| Crystal | Space group | Functional | ε_∞ (r2SCAN) |
|---|---|---|---|
| orthorhombic KCuHfS₃ | Cmcm, orthorhombic | r²SCAN | 6.53 |
| monoclinic MgZn₃O₄ | Cm, monoclinic | r²SCAN | 3.81 |
| monoclinic BaAl₂As₂ | P2₁/c, monoclinic | r²SCAN | 9.95 |
| CdZn4Te4S | Imm2 | r²SCAN | 7.39 |
| Bi2Cd3OF10 | Pm | r²SCAN | 3.23 |
| rhombohedral InNbO₃ | R3̄, rhombohedral | r²SCAN | 6.42 |
| rhombohedral ZrSnS₃ | R3̄, rhombohedral | r²SCAN | 12.19 |
| orthorhombic Be₂TeSe | Pna2₁, orthorhombic | r²SCAN | 6.30 |
| W6PoSe5S6 | C2/m | r²SCAN | 11.62 |
| Cd4PoTe3 | I-42m | r²SCAN | 8.23 |
| monoclinic ZnH(OH) | P2₁, monoclinic | r²SCAN | 2.97 |
| orthorhombic YScSe₃ | Fddd, orthorhombic | r²SCAN | 7.57 |